DFT results

DFT-r2SCAN gives CaNiBN (space group No. 129) an E_form of -0.98 eV atom⁻¹.
r²SCAN+rVV10 predicts that SbTe (space group No. 225) has a bulk elastic modulus of 58 GPa.
DFT-HSE06 gives TlBa6Ag3Te14 (space group P63/mcm) a computed band gap of 1.32 eV.
DFT-HSE06 gives cristobalite-type phosphorus oxynitride (space group No. 24) (temperature: 300) a κL along c at 300 K (HSE06, phonon BTE) of 46.83 W m-1 K-1.
r²SCAN+rVV10 gives WMoSe2S2(10-13) (space group No. 187) (remark: may be polar) a specific surface energy of 1.24 J m⁻².
r²SCAN+rVV10 predicts that Na2Sn2S3(321) (space group No. 199) has a specific surface energy of 0.43 J m⁻².
DFT-r2SCAN predicts that MgHf2S4 (space group No. 227) has a net magnetic moment μ of 0.00 μ_B/atom.
Experiment gives CrB (Cmcm) a formation enthalpy of -75.31 kJ/mol (298 K). DFT-r2SCAN predicts that chromium monoboride (space group No. 63) has an E_form of -0.42 eV atom⁻¹.
DFT-r2SCAN gives MoRe2B6(010) (space group No. 63) an E_vac − EF of 4.57 eV.
DFT-r2SCAN predicts that Ca3Y2C10(31-2) (space group No. 12) has a specific surface energy of 0.59 J m⁻².
DFT-r2SCAN gives Mg4GeP4(211) (space group No. 215) a specific surface energy of 0.34 J m⁻².
perturbation theory (r²SCAN) predicts that Cu3HgZn2GaSiTe8 (space group No. 81) (temperature: 600, bands: hse06, carriers: holes, doping: 19) has a clamped-ion permittivity ε∞ used for AMSET transport calculations of 11.2.